r2SCAN gives ScRh3B [Pm-3m] a DOS within ~0.2 eV of EF of 0.619 states/eV per atom.
EV93 gives FePt2Ge [Fm-3m] a DOS within ~0.2 eV of EF of 0.740 states/eV per atom, an average electron speed at the Fermi level of 4.512 10⁵ m/s, a spin polarization P close to the Fermi level of -32.40 % and a maximum atom-resolved spin moment of 3.029 μB.
MS-B86bl gives V2FeCo3 [C2] (remark: doubtful) a DOS within ~0.2 eV of EF of 1.006 states/eV per atom, a spin polarization P close to the Fermi level of -21.84 % and a maximum atom-resolved spin moment of 2.100 μB.
PBEsol gives ZrTi5Ga2O2 [Amm2] a DOS within ~0.2 eV of EF of 0.604 states/eV per atom, a G_VRH of 77.59 GPa, an isotropic Young's modulus in the Voigt–Reuss–Hill (VRH) scheme of 200.7 GPa, a Hill-averaged Poisson ratio of 0.294, a polycrystalline longitudinal sound velocity of 6.613 km/s and a polycrystalline transverse sound velocity of 3.574 km/s.
AM05+SOC predicts that tungsten trichloride (WCl3) [Pm-3m] (remark: doubtful: a missing or small moment may come from starting with too little spin, or none) has a DOS within ~0.2 eV of EF of 0.930 states/eV per atom and an average electron speed at the Fermi level of 4.003 10⁵ m/s.
HISS gives BaMgPb [P4/nmm] a DOS within ~0.2 eV of EF of 0.071 states/eV per atom, a G_VRH of 22.25 GPa, an isotropic Young's modulus in the Voigt–Reuss–Hill (VRH) scheme of 53.89 GPa, an elastic stiffness coefficient c11 of 67.24 GPa, an elastic stiffness coefficient c12 of 12.16 GPa and an elastic stiffness coefficient c13 of 18.97 GPa.
r2SCAN gives D1a WNi4 (under biaxial strain of +3% in the (110) plane) a DOS within ~0.2 eV of EF of 0.912 states/eV per atom, a strain energy Es of 20.93 meV per atom and a mean in-plane stress σ∥ (positive = tensile) of 9.379 GPa.
PBEsol predicts that IrPt2Si4 [C2/m] (on the lattice of IrPt2Ge4) has a DOS within ~0.2 eV of EF of 0.264 states/eV per atom.
LDA gives Nb3InC [Cmcm] a DOS within ~0.2 eV of EF of 0.544 states/eV per atom.
HSEsol predicts that V2GaC [P6_3/mmc] (under biaxial strain of +1.2% in the (10-10) plane) has a DOS within ~0.2 eV of EF of 0.412 states/eV per atom, a strain energy Es of 4.636 meV per atom and a mean in-plane stress σ∥ (positive = tensile) of 5.249 GPa.
vdW-DF3-opt1 gives trigonal barium silicide [P-3m1] a DOS within ~0.2 eV of EF of 0.325 states/eV per atom and an average electron speed at the Fermi level of 5.624 10⁵ m/s.
rVV10 predicts that CuFePb [P4/nmm] (lattice parameters set to CuFeSb values) has a DOS within ~0.2 eV of EF of 0.702 states/eV per atom, a spin polarization P close to the Fermi level of -34.51 %, a maximum atom-resolved spin moment of 2.304 μB, a MAE per atom (> 0 for easy axis) of 0.083 meV per atom, a Ku of 0.806 MJ/m³ and an atomic orbital magnetic moment (most magnetic element) of 0.054 μB.
rVV10 gives VPt2Se5Te [P3m1] a DOS within ~0.2 eV of EF of 0.402 states/eV per atom, a spin polarization P close to the Fermi level of 66.16 % and a maximum atom-resolved spin moment of 1.489 μB.
HISS gives Nb4Ru5Ag [C2/m] a DOS within ~0.2 eV of EF of 0.349 states/eV per atom.
r2SCAN gives Sc4PtAu2Ga [R-3m] a DOS within ~0.2 eV of EF of 0.603 states/eV per atom, a G_VRH of 40.86 GPa, an isotropic Young's modulus in the Voigt–Reuss–Hill (VRH) scheme of 109.5 GPa, an elastic stiffness coefficient c11 of 174.0 GPa, an elastic stiffness coefficient c12 of 94.04 GPa and an elastic stiffness coefficient c13 of 73.63 GPa.
MS1 gives PtAg [R-3m] (under biaxial strain of +1% in the (0001) plane) a DOS within ~0.2 eV of EF of 0.759 states/eV per atom, an average electron speed at the Fermi level of 4.787 10⁵ m/s, a strain energy Es of 3.684 meV per atom and a mean in-plane stress σ∥ (positive = tensile) of 3.235 GPa.
r2SCAN predicts that Mg3PdGa2Al3 [P-62m] (remark: doubtful) has a DOS within ~0.2 eV of EF of 0.340 states/eV per atom.
SG4 gives Nb2V3Pt [Cmmm] a DOS within ~0.2 eV of EF of 0.892 states/eV per atom.
r2SCAN gives Ag2CuAl5 [Cmmm] (under biaxial strain of -2.25% in the (010) plane) a DOS within ~0.2 eV of EF of 0.325 states/eV per atom, a strain energy Es of 11.82 meV per atom and a mean in-plane stress σ∥ (positive = tensile) of -5.487 GPa.
HSE06 predicts that Pb2MgNSb [P4/mmm] has a DOS within ~0.2 eV of EF of 0.264 states/eV per atom.
WC gives Lu5Se4O [I4/mmm] a DOS within ~0.2 eV of EF of 0.394 states/eV per atom.
r2SCAN gives Mg2RhAl [P6_3/mmc] a DOS within ~0.2 eV of EF of 0.540 states/eV per atom, a G_VRH of 38.63 GPa, an isotropic Young's modulus in the Voigt–Reuss–Hill (VRH) scheme of 101.1 GPa, an elastic stiffness coefficient c11 of 160.1 GPa, an elastic stiffness coefficient c12 of 82.76 GPa and an elastic stiffness coefficient c13 of 60.59 GPa.
PBEsol predicts that Hg3Cd2S5 [R-3m] (remark: doubtful) has a DOS within ~0.2 eV of EF of 0.360 states/eV per atom.
PBEsol predicts that FeTi2Si2 [C2/m] (-3% biaxial strain in the (001) plane) has a DOS within ~0.2 eV of EF of 0.517 states/eV per atom, a strain energy Es of 31.89 meV per atom and a mean in-plane stress σ∥ (positive = tensile) of -12.41 GPa.